DFT (r2SCAN) gives ScPuB4 in P6/mmm a bulk elastic modulus of 168 GPa.
DFT (r2SCAN) predicts that Hf3N2 in P63mc has a bulk elastic modulus of 218 GPa.
DFT (r2SCAN) gives AgZn16Si15O48 in P1 a bulk elastic modulus of 81 GPa.
r²SCAN+rVV10 gives Cu2K2GeSe4 in Ibam a bulk elastic modulus of 34 GPa.
DFT (r2SCAN) predicts that Mo2W5V4 in C2/m has a bulk elastic modulus of 268 GPa.
DFT (r2SCAN) predicts that AuMgCa4 in F-43m has a bulk elastic modulus of 29 GPa.
DFT (r2SCAN) gives ordered MgTe0.2Se0.8 in I-4m2 a bulk elastic modulus of 47 GPa.
r²SCAN+rVV10 predicts that SnAg2BaS4 in I222 has a bulk elastic modulus of 43 GPa.
r²SCAN+rVV10 gives CaGeF6 in R-3 a bulk elastic modulus of 23 GPa.
DFT (r2SCAN) predicts that Mg4ZnSe5 in Cmc21 has a bulk elastic modulus of 52 GPa.
r²SCAN+D3 gives 1T-chromium ditelluride a bulk elastic modulus of 40 GPa.
r²SCAN+rVV10 predicts that LiBa2In3 in Cm has a bulk elastic modulus of 29 GPa.
DFT (r2SCAN) predicts that Pt4Si in Cmmm has a bulk elastic modulus of 238 GPa.
r²SCAN+rVV10 predicts that Ga4As3Se in I-42m has a bulk elastic modulus of 54 GPa.
DFT (r2SCAN) predicts that InAgRb in P21/m has a bulk elastic modulus of 16 GPa.
r²SCAN+rVV10 predicts that GaInTe in Cmcm has a bulk elastic modulus of 38 GPa.
DFT (r2SCAN) gives BiFe15Ti16 in Fm-3m a bulk elastic modulus of 112 GPa.
DFT (r2SCAN) gives RbCu2(SO4)2(OH)·H2O in Cm a bulk elastic modulus of 42 GPa.
DFT (r2SCAN) gives V8Zr3AuCa4O32 in Cm a bulk elastic modulus of 120 GPa.
DFT (r2SCAN) predicts that GaReHf2 in P4/mmm has a bulk elastic modulus of 169 GPa.
r²SCAN+D4 predicts that MoAs2O7 in P21/c has a bulk elastic modulus of 28 GPa.
DFT (r2SCAN) predicts that Hg2MgSe2S in Cmc21 has a bulk elastic modulus of 52 GPa.
DFT (r2SCAN) gives Cd2Sn3O8 in C2/m a bulk elastic modulus of 117 GPa.
DFT (r2SCAN) predicts that IrMo3Ta4 in Im-3m has a bulk elastic modulus of 257 GPa.